compound & system & theory & remark & parent bulk phase energy with the monoclinic (P21/c) bulk set to zero [meV per cation] \\
\hline
isolated slab with 6 metal-atom layers built from bulk P42/nmc ZrO$_{2}$ in the (110) orientation & indexed on a 3.6 × 3.6 × 5.2 Å cell, with 1 × (O added as a peroxide) on each face per 26 Å² cell & one-shot HSE06 on r2SCAN+rVV10 orbitals and geometries & not checked against measurements & 96.6 \\
substrate-free ultrathin HfO$_{2}$ film (polar orthorhombic Pmn21 parent phase, (011) orientation, 3 cation layers) & indexed on a 3.4 × 5.1 × 3.8 Å cell, bare, faces named by its polarization as cut & r2SCAN on r2SCAN+rVV10 geometries & not checked against measurements & 125.0 \\